Compound	Symmetry	Functional	Theoretical band gap Eg [eV]
MgV4O10	P-1	GW (G0W0 from r²SCAN)	1.57